Calculated properties

AlP (F-43m) at a substitutional C doping level of 3.8×10²⁰ cm⁻³ (Al-site dopant fraction x = 1.56%) (periodic array of neutral dopants, at the undoped r2SCAN lattice, no spin-orbit coupling) was studied in r2SCAN meta-GGA (remark: not checked against measurements), where its valence-band shift ΔEv relative to the undoped crystal, aligned at the host cores equals 0.017 eV, its spectral weight retained by the valence band edge equals 98 %, its C contribution to the valence band maximum equals 0.2 %, its minority-spin VBM minus majority-spin VBM equals 0.006 eV, its EC(doped) − EC(undoped) with the host cores aligned equals -0.001 eV and its CBM spectral weight equals 96 %.

an isolated slab with 6 metal-atom layers built from bulk antipolar Pbca HfO₂ in the (001) orientation (indexed on a 10.0 × 5.2 × 5.0 Å cell, bare, doped with 2 N for O and 1 O vacancy per 52 Å² cell, dopants in the middle layers) was studied in LDA on r²SCAN+rVV10 geometries (remark: not checked against measurements; includes a rearrangement of a face), where its nitrogen incorporation energy with uptake of NH₃ and release of H₂O equals 3.143 eV per N and its absolute value of the change in the vacuum potential jump on dopant incorporation equals 2.12 eV.

Within transition-state theory with Eckart tunneling on ωB97M-V//ωB97X-D3(BJ), the gas-phase protolysis MoClF5 + HCl → MoCl2F4 + HF (remark: this method missed its lab check on rates) is found to have a log10 rate constant (cm3 molecule-1 s-1, 100 °C, high-P limit) of -26.3, a log10 rate constant (cm3 molecule-1 s-1, 200 °C, high-P limit) of -23.6, a log10 rate constant (cm3 molecule-1 s-1, 300 °C, high-P limit) of -21.7 and a log10 rate constant (cm3 molecule-1 s-1, 400 °C, high-P limit) of -20.4.

Within r2SCAN meta-GGA, an O atom (bonded to 4 In; 3.19 Å from the defect) at interstitial H (charge +1; as a hydroxyl; nearest metals In at 2.5 Å, Zn at 2.5 Å, In at 2.6 Å, In at 2.8 Å and In at 3.0 Å) in amorphous In-Ga-Zn oxide (In:Ga:Zn = 4:1:1) (remark: such values missed their lab check; a learned potential made the glass; the sign means little, as η is near 1) is found to have a ¹⁷O quadrupolar coupling constant C_Q of -1.77 MHz and a quadrupolar asymmetry of 0.91.

Within r²SCAN ΔSCF, the (O(N) + Hf(Al)) complex in aluminum nitride (AlN) (charge 0, atom: O with 3 Al at 1.79 to 2.03 Å and 1 Hf at 2.11 Å, part of the defect) (remark: such values missed their lab check) is found to have an O 1s XPS chemical shift vs. O on the N site (q = +1) of -2.28 eV, an initial-state contribution to the O 1s core-level shift relative to substitutional O on the N site in charge state +1 of -2.29 eV and a final-state contribution to the O 1s core-level shift relative to O on the N site in charge state +1 of 0.01 eV.

Within transition-state theory with Eckart tunneling on r²SCAN-D4//ωB97X-D3(BJ), the gas-phase ligand exchange Pt(acac)2 + SiCl₄ → Pt(acac)Cl + SiCl₃OC(CH₃)(CHC(CH₃)(O)) (acac: acetylacetonate) (remark: not checked against measurements) is found to have a log10 rate constant (cm3 molecule-1 s-1, 100 °C, high-P limit) of -33.2, a log10 rate constant (cm3 molecule-1 s-1, 200 °C, high-P limit) of -29.4, a log10 rate constant (cm3 molecule-1 s-1, 300 °C, high-P limit) of -26.9 and a log10 rate constant (cm3 molecule-1 s-1, 400 °C, high-P limit) of -25.2.

Within HSE06 on r²SCAN+rVV10 geometries, Sc-doped orthorhombic Pbcn HfO₂ with 6.25% of cation sites doped and charge-compensating O vacancies on 1.56% of O sites (clamped to the polar phase's (001) plane at -1% biaxial strain, in its own lowest orientation, one quasi-random Hf30Sc2O63 cell) (remark: not checked against measurements) is found to have a total energy difference with respect to the Pca2_1 ferroelectric film of 6.0 meV per formula unit.

Within rev-vdW-DF2, an ordered monolayer of the phosphonic acid C6H6F9O3P (R-PO(OH)2 → RPO3H* + ½ H2, R = 1H,1H,2H,2H-perfluorohexyl) on clean Ir(111) single-crystal surface (3.14 molecules per nm², 2 per cell) (remark: not checked against measurements; a thicker slab probably binds a little more strongly) is found to have an average reaction energy per adsorbate (uncoated surface and gas as reference, negative = favourable) of -1.68 eV and a grafting energy per unit area from the vapour onto the ungrafted surface (negative = favourable) of -5.3 eV/nm².

The (Nᵢ + S(C)) complex in 4H-silicon carbide (on the hexagonal site of C, net spin 1 μB at charge 0 and 0 μB at charge -1, in a metastable form at charge 0) was studied in HSE06 hybrid DFT (remark: one charge is never the lowest (negative U); such values missed their lab check), where its photoluminescence linewidth at 0 K for recombination of a conduction-band electron with the defect in charge state 0 equals 0.51 eV and its PL band width W(0 K) for hole capture by the -1 state equals 0.39 eV.

Within r²SCAN+rVV10, a neutral Bi atom on Si's site in H-covered Si(001)-2×1, strained by −3.0% in its plane (2.22 nm² cell) (remark: its k-points omit Γ, so the gap may be too wide; the dopant has lost some of that site's bonds) is found to have an energy of the highest occupied slab level, Bi in the top atomic layer, vacuum-referenced of -4.85 eV and a lowest unoccupied state of the slab with Bi in the first atomic layer, relative to E_vac of -3.88 eV.

Within RPBE on r²SCAN geometries, Sc(Mo) in molybdenum mononitride (MoN) (Pnma, No. 62) (rich limits set by the pure elements or spontaneous vacancies, ignoring other compounds) (remark: not checked against measurements; the perfect host can distort, which makes this less sure) is found to have a solution energy of Sc under Mo-rich conditions, relative to bulk Sc of -2.38 eV and a solution energy of Sc under N-rich conditions, relative to bulk Sc of -2.82 eV.

Within HSE06-D3//r²SCAN+rVV10, Hf(NEtMe)4 adsorbed on bare bixbyite In2O3(111) (coverage 0.56 per nm², intact) (remark: not checked against measurements) is found to have a binding energy to the surface (negative if bound) of -3.25 eV.

the reaction Mo(CH2CHCH2)Cp(CO)2* → Mo(CH2CCH2)Cp(CO)2* + H* on Mo(321) precovered with 10.8 H per nm² (1.67 nm² cell) was studied in rev-vdW-DF2 (remark: this method missed its lab check on clean surfaces' barriers; an adsorbate's ring lies on the surface, and has nearly left its metal; the barrier may be too low, as DFT didn't follow the whole path), where its forward barrier Ea,fwd, referenced to the adsorbed reactant equals 0.19 eV.

Within TASK, Zn_Hf near the a-HfO₂/a-InGaZn₄O₇ interface (1.0 Å into the amorphous HfO2 from interface 1, at a site bonded to 5 O) (remark: one site in one model; a metastable level in HSE06; the glass itself may hold the carrier; involves a charge at which the stack's own anions bond to each other; the same calculation in HSE06 missed its lab check) is found to have a thermodynamic transition level ε(+2/+1) relative to the valence band maximum of amorphous InGaZn₄O₇ of 0.31 eV, a thermodynamic transition level ε(+1/0) relative to the valence band maximum of amorphous InGaZn₄O₇ of 0.13 eV and a thermodynamic transition level ε(0/-1) relative to the valence band maximum of amorphous InGaZn₄O₇ of 0.66 eV.

Within r2SCAN meta-GGA, a Zn atom (bonded to 4 O at 1.88 to 1.97 Å) in amorphous In-Ga-Zn oxide (In:Ga:Zn = 1:4:1) (defect-free, quenched sample 7) (remark: such values missed their lab check; a learned potential made the glass) is found to have a QCC C_Q for Zn-67 of 14.8 MHz and a quadrupolar asymmetry of 0.46.

Within RPBE on r²SCAN geometries, Sn(Ta) in N₃Ta₄ (I4/mmm, No. 139) (vacancy-ordered rock-salt structure, the lowest of the inequivalent sites) (remark: not checked against measurements) is found to have a Sn impurity formation energy, referenced to bulk Sn and bulk Ta of 4.20 eV.

Within PBEsol ΔSCF on r²SCAN+rVV10 geometries, a surface W atom (bonded to 2 O and 10 W, and to Cl of the adsorbate; 1.1 Å below the adsorbate-free surface's top heavy atom; one of 2 alike) beside the adsorbed product of the step HfCl4 → HfCl3* + Cl* on half-monolayer (2×1) phase of O in triply coordinated sites on W(110) (coverage 0.88 per nm²) (remark: its lab check passed, but had no case like this; the product may have lower forms) is found to have a W 4f7/2 core-level binding energy relative to EF (calibrated against one experimental peak) of 31.76 eV and a ΔBE(W 4f7/2) vs. the substrate peak of 0.37 eV.

an extra W atom in amorphous LaAlO3 (Fermi level at mid-gap) was studied in r²SCAN+rVV10 on r²SCAN geometries (remark: not checked against measurements; a learned potential made the glass), where its stable charge state q equals 4 e.

Within rev-vdW-DF2, Rh(CH₂CHCH₂)(CO)₂(a) → Rh(CH₂CHCH₂)(CO)(a) + CO(a) on oxygen-precovered rhodium (111) at 7.9 O nm⁻² (1.01 nm² cell) (remark: this method missed its lab check on clean surfaces' barriers; the saddle has no imaginary mode on a rigid slab; the layer rearranges into a higher form than its reference, and a lower one may exist; the search may have missed a lower arrangement of the layer) is found to have an apparent activation barrier, referenced to the gas-phase reactant of -1.51 eV and a transition-state energy relative to that on the clean surface, both referenced to the gas phase of 1.51 eV.

an extra Na atom in amorphous TiB2 (relaxed from the largest voids, mean over sites) was studied in RPBE on r²SCAN geometries (remark: the same calculation in r2SCAN missed its lab check; a learned potential made the glass; the glass settled further at some sites; single hops understate the barrier to diffusion), where its minimum migration energy for one hop equals 3.78 eV.

Si–N bond rupture upon NH₃ attack on the silicon nitride model compound Si(OH)₃-NH₂ in aqueous media (3 further explicit waters, etchant at 1 mol/L, associative path) was studied in r²SCAN-D4/SMD//B3LYP-D4 (remark: this method missed its lab check; ωB97M-V's Si-N barriers are far below those from measured etch rates), where its ΔG‡ at 25 °C (maximum rise in G from the reactants or any prior minimum) equals 42.2 kJ/mol and its log10 of the Eyring rate constant per bond (s⁻¹) at 25 °C and 1 M etchant equals 5.4.

Within RPBE//r²SCAN+rVV10, the etch step (*Ge)(*Si)(*SiH)GeH + HCl(g) → (*Ge)(*Si)GeHCl + *SiH2 (HCl breaking the Ge-Si dimer bond) on hydrogen-passivated Si₀.₅Ge₀.₅(100)-2×1 surface with a single H bonded to every dimer atom (at the Ge that starts bonded to H at 1.54, Si at 2.40, Si at 2.46 and Ge at 2.44 Å, whose 2.46 Å bond breaks, 1.22 nm² cell) (remark: r2SCAN+rVV10 missed its lab check on barriers; a lower path may exist; one random arrangement of the alloy) is found to have an activation energy from the adsorbed state of 1.53 eV, a transition-state energy relative to the separated reactants of 1.66 eV, an activation energy of the reverse reaction of 1.90 eV and an overall forward barrier (maximum energy rise between any two states in reaction order) of 1.66 eV.

Within PBEsol on rescaled r²SCAN geometries, the C-C pair (interstitial C) in RuAl (Pm-3m) (CsCl type structure, 108-site supercell, 3.64 Å apart, sharing 1 host neighbour, each C beside 2 Al and 4 Ru) (remark: not checked against measurements) is found to have a pair binding energy (positive when binding is favorable) of -0.143 eV.

an orthorhombic (Pca2_1) Hf₀.₅Zr₀.₅O₂(001) ferroelectric capacitor with N-terminated TiN(111) electrodes at zero bias (8 cation planes thick, ordered alloy, rock-salt TiN strained to fit the film, abrupt single-domain model, polarization counted from cubic fluorite, with 1 O removed for each outermost cation at its top interface, polarized toward the top interface) was studied in PBEsol on r²SCAN+rVV10 geometries (remark: not checked against measurements; an electrode reconstructed), where its out-of-plane electric field Ez inside the film (negative if antiparallel to P) equals -4.4 MV/cm.